Calculated properties

When a (100) slab of Ti5Te (titanium telluride) (space group No. 65) (4.0 Å film) is calculated with r²SCAN, the average distance from each atom to its closest neighbor is 2.718 Å, the z_max − z_min of the slab's atomic positions is 2.934 Å and the shortest interatomic distance is 2.667 Å.